Computed values

* methylated a-SiO₂ slab modeling SiOCH, bearing 2.8 Si-CH₃ groups and 1.4 OH groups per nm², reaction MeSO3H → O3SMe* + H* (by O-H scission, opening one of the surface's Si-O bonds; MeSO3H = methanesulfonic acid), 1.45 nm² cell, gas at 10 Pa: transition-state theory on optB88-vdW//r2SCAN+rVV10 (remark: r2SCAN+rVV10 missed its lab check on sticking probabilities; one patch of a glass that a learned potential made; the product can fall back, so it assumes a further step that takes 1 s; the slab may have a lower form; with estimated vibrations) log10 of the net rate per site in s⁻¹ at 150 °C, ignoring competing reactions -18.7, log10 of the net rate per site in s⁻¹ at 250 °C, ignoring competing reactions -17.9, log10 of the net rate per site in s⁻¹ at 350 °C, ignoring competing reactions -17.3, log10 of the net rate per site in s⁻¹ at 450 °C, ignoring competing reactions -16.9
* Al(acac)(CH₃)₂ on the Ni(111) surface, acac: acetylacetonate: rev-vdW-DF2 (remark: this method missed its lab check on binding energies; some starts fell apart, so it may be short-lived) ΔG of adsorption at 200 °C and a pressure of 10 Pa, harmonic adsorbate model 0.21 eV, ΔG of adsorption at 300 °C and a pressure of 10 Pa, harmonic adsorbate model 0.54 eV, ΔG of adsorption at 400 °C and a pressure of 10 Pa, harmonic adsorbate model 0.86 eV